{"formula": "LuK₃Cl₆", "sg": "R3̄", "xc": "r²SCAN+rVV10", "number of electrons in occupied 3p states per K atom": 6.0, "occupied K 3p band centre relative to the VBM [eV]": -11.03, "number of electrons in occupied 5d states per Lu atom": 1.8, "number of electrons in occupied 4f states per Lu atom": 14, "occupied Lu 4f band centre relative to the VBM [eV]": -2.25, "number of electrons in occupied 3p states per Cl atom": 5.6}